Within PBE, La2TiFeO6 (P4/mmm) is found to have a DOS near E_F (about ±0.2 eV) of 0.331 states/eV per atom, a spin polarisation near the Fermi level of -38.72 % and a highest spin magnetic moment among all atomic sites of 2.778 μ_B.
Within PBE, barium titanium vanadium sulfide (Ba2TiVS6) (P-3m1) (remark: doubtful) is found to have a DOS near E_F (about ±0.2 eV) of 0.320 states/eV per atom.
V2CN (P4/mmm) (on the lattice of Ti2CN) was studied in PBE, where its DOS near E_F (about ±0.2 eV) equals 0.806 states/eV per atom, its mean Fermi speed equals 3.896 10⁵ m/s, its spin polarisation near the Fermi level equals 3.13 % and its highest spin magnetic moment among all atomic sites equals 0.149 μ_B.
Within PBEsol, InB3N4 (P3m1) is found to have a DOS near E_F (about ±0.2 eV) of 0.163 states/eV per atom.
Within PBE, Ag3In intermetallic (I4/mmm) (at 6 GPa) is found to have a DOS near E_F (about ±0.2 eV) of 0.278 states/eV per atom and a mean Fermi speed of 12.90 10⁵ m/s.
Within WC, Ni2Ge (P63/mmc) is found to have a DOS near E_F (about ±0.2 eV) of 0.613 states/eV per atom.
RhCoPt2 intermetallic (C2/m) (-2% uniaxial strain along [001]) was studied in PBEsol, where its DOS near E_F (about ±0.2 eV) equals 1.430 states/eV per atom, its mean Fermi speed equals 3.021 10⁵ m/s, its spin polarisation near the Fermi level equals -11.82 %, its highest spin magnetic moment among all atomic sites equals 1.955 μ_B, its E(ε) − E(0) equals 5.861 meV atom⁻¹ and its σ (uniaxial, tension positive) equals -6.958 GPa.
Within PBEsol, Ti2NbC2N (I4mm) (-1.5% uniaxial strain along [100]) is found to have a DOS near E_F (about ±0.2 eV) of 0.344 states/eV per atom, an E(ε) − E(0) of 3.597 meV atom⁻¹ and a σ (uniaxial, tension positive) of -7.468 GPa.
indium aluminum antimonide (In2AlSb3) (P-3m1) was studied in r2SCAN, where its DOS near E_F (about ±0.2 eV) equals 0.560 states/eV per atom, its VRH shear modulus G equals 16.35 GPa, its Young's modulus (Voigt–Reuss–Hill average) equals 44.81 GPa, its elastic modulus C11 equals 77.57 GPa, its elastic modulus C12 equals 45.60 GPa and its elastic modulus C13 equals 50.64 GPa.
Within rSCAN, RhCo2 (C2/m) is found to have a DOS near E_F (about ±0.2 eV) of 0.926 states/eV per atom, a spin polarisation near the Fermi level of -61.49 % and a highest spin magnetic moment among all atomic sites of 1.994 μ_B.
Within PBEsol, Ta3Nb intermetallic (Fm-3m) is found to have a DOS near E_F (about ±0.2 eV) of 1.357 states/eV per atom, a mean Fermi speed of 5.688 10⁵ m/s, a VRH shear modulus G of 61.69 GPa, a Young's modulus (Voigt–Reuss–Hill average) of 168.1 GPa, an elastic modulus C11 of 283.2 GPa and an elastic modulus C12 of 163.9 GPa.
Within PBEsol, MnFePt6 intermetallic (P4/mmm) is found to have a DOS near E_F (about ±0.2 eV) of 0.827 states/eV per atom, a spin polarisation near the Fermi level of 1.14 % and a highest spin magnetic moment among all atomic sites of 3.741 μ_B.
Within PBEsol, h-yttrium orthoferrite (P6_3/mmc) (remark: not the ground state) is found to have a DOS near E_F (about ±0.2 eV) of 0.494 states/eV per atom, a spin polarisation near the Fermi level of 26.88 % and a highest spin magnetic moment among all atomic sites of 3.147 μ_B.
hafnium zirconium tungsten carbide (Hf2ZrWC4) (C2/m) was studied in PBEsol, where its DOS near E_F (about ±0.2 eV) equals 0.292 states/eV per atom.
NbOTe (Pmn2_1) (at 20 GPa) was studied in rSCAN, where its DOS near E_F (about ±0.2 eV) equals 0.509 states/eV per atom.
AlMoPt2 intermetallic (Pmm2) was studied in PBEsol+SOC, where its DOS near E_F (about ±0.2 eV) equals 0.570 states/eV per atom and its mean Fermi speed equals 3.380 10⁵ m/s.
Within PBEsol, VTi2C2N (P-3m1) (on the lattice of HfTi2C2N) is found to have a DOS near E_F (about ±0.2 eV) of 0.336 states/eV per atom, an unscreened plasma energy averaged over polarisation directions of 3.785 eV, an ab-plane unscreened plasma frequency of 4.152 eV, a ħω_p,c of 2.919 eV, a ⟨ρλ⟩ (orientational average) of 16.16 10⁻¹⁶ Ω m² and a ρλ figure of merit for basal-plane transport of 13.66 10⁻¹⁶ Ω m².
WMoIrAg intermetallic (Pmm2) (-0.8% uniaxial strain along [100]) was studied in LDA, where its DOS near E_F (about ±0.2 eV) equals 0.666 states/eV per atom, its mean Fermi speed equals 4.074 10⁵ m/s, its E(ε) − E(0) equals 1.407 meV atom⁻¹ and its σ (uniaxial, tension positive) equals -3.584 GPa.
TaNbCo3Cu3 intermetallic (P-6m2) was studied in PBEsol, where its DOS near E_F (about ±0.2 eV) equals 0.823 states/eV per atom.
Within r2SCAN, Ti5CN4 (C2/m) (+0.75% shear strain between [001] and [010]) is found to have a DOS near E_F (about ±0.2 eV) of 0.348 states/eV per atom, an E(ε) − E(0) of 0.369 meV atom⁻¹ and a shearing stress (τ) of 1.620 GPa.
Within vdW-DF-cx, VSSe (P-6m2) (spins ferromagnetic) is found to have a DOS near E_F (about ±0.2 eV) of 0.583 states/eV per atom, a spin polarisation near the Fermi level of -22.21 % and a highest spin magnetic moment among all atomic sites of 0.729 μ_B.
ZrBrCl (P4/nmm) was studied in SCAN, where its DOS near E_F (about ±0.2 eV) equals 1.556 states/eV per atom.
tungsten molybdenum carbide (W3MoC4) (Amm2) (+2.25% uniaxial strain along [100], other dimensions held) was studied in PW91, where its DOS near E_F (about ±0.2 eV) equals 0.176 states/eV per atom.
TaNbC2 (R-3m) (at 3 GPa) was studied in PBEsol, where its DOS near E_F (about ±0.2 eV) equals 0.333 states/eV per atom and its mean Fermi speed equals 7.727 10⁵ m/s.